Compound  Symmetry  Theory  States at the Fermi level [per eV per atom]
barium bismuthate  Imma  r2SCAN meta-GGA  0.18
CuCr$_4$O$_{12}$ (copper chromium oxide)  C2  r²SCAN+U  0.038
Sc$_5$CoRu$_4$ intermetallic  P4/mmm  r2SCAN meta-GGA  0.62
HfAgIn intermetallic  Cmcm  r2SCAN meta-GGA  0.38
K$_3$Po$_2$S  P$\bar{6}$2m  r²SCAN+rVV10  0.42
SrCaZn4  Imm2  r2SCAN meta-GGA  0.50
Pd$_4$PtSn intermetallic  Cmmm  r2SCAN meta-GGA  0.57
ZrTiC (zirconium titanium carbide)  C2/m  r2SCAN meta-GGA  0.64
Sr$_3$Pd$_4$Ge$_4$ (strontium palladium germanide)  Immm  r2SCAN meta-GGA  0.44
CaIr$_2$ intermetallic  P6$_3$/mmc  r2SCAN meta-GGA  0.70
CaCu$_8$Zn$_3$ intermetallic  P3m1  r2SCAN meta-GGA  0.32
SrZnAl intermetallic  Cmce  r2SCAN meta-GGA  0.64
Cu$_2$IrO$_5$ (copper iridium oxide)  C2/c  r2SCAN meta-GGA  0.41
SmCrB$_4$ (samarium chromium boride)  Pbam  r2SCAN meta-GGA  0.050
TiFeZn$_4$ intermetallic  F$\bar{4}$3m  r2SCAN meta-GGA  0.38
Cu4Ti7S16  R3m  r2SCAN meta-GGA  0.11
Zr6RuN  P-1  r2SCAN meta-GGA  0.55
Zr3CoN  Cmcm  r2SCAN meta-GGA  0.43
Sc$_2$HfZr$_4$ intermetallic  R3m  r2SCAN meta-GGA  0.97
Ba$_2$Pd$_2$Zn intermetallic  C2/c  r2SCAN meta-GGA  0.61
Au$_5$Zn$_5$Al intermetallic  P$\bar{1}$  r2SCAN meta-GGA  0.23
NbVGa2  P4/mmm  r2SCAN meta-GGA  0.42
CaRuRh2Ga4  R-3m  r2SCAN meta-GGA  0.27
HfAgAuIn intermetallic  F$\bar{4}$3m  r2SCAN meta-GGA  0.31
Hf$_5$FeZn$_4$ intermetallic  P4/mmm  r2SCAN meta-GGA  0.37
Ni3CuSi6  R-3m  r2SCAN meta-GGA  0.16
MoPt12Al3  P4/mmm  r2SCAN meta-GGA  0.52
Pd3Bi2Te2  C2/m  r2SCAN meta-GGA  0.27
ScFeRh4Ga2  P4/mmm  r2SCAN meta-GGA  0.20
Sr$_2$Pd$_6$Si (strontium palladium silicide)  R$\bar{3}$m  r2SCAN meta-GGA  0.23
Ca$_2$Ag$_3$InAl$_4$ intermetallic  P$\bar{4}$m2  r2SCAN meta-GGA  0.43
CeIBr  P6$_3$/mmc  r²SCAN+rVV10  0.30